First-principles data

Ca4Sb2S (I4/mmm) was studied in r2SCAN+rVV10, where its mean Ca Bader volume equals 15.6 Å^3, its mean Sb Bader volume equals 61.6 Å^3 and its mean S Bader volume equals 28.3 Å^3.
Within r2SCAN, Sc8Ga2Sn intermetallic (C2/m) is found to have a mean Sc Bader volume of 16.6 Å^3, a mean Ga Bader volume of 33.6 Å^3 and a mean Sn Bader volume of 41.1 Å^3.
Li2VF5·H2O (P-1) was studied in r2SCAN+U, where its mean Li Bader volume equals 3.1 Å^3, its mean V Bader volume equals 7.9 Å^3, its mean O Bader volume equals 15.2 Å^3, its mean H Bader volume equals 1.6 Å^3 and its mean F Bader volume equals 15.4 Å^3.
CoF2 (Pa-3) was studied in r2SCAN+U, where its mean Co Bader volume equals 9.2 Å^3 and its mean F Bader volume equals 11.5 Å^3.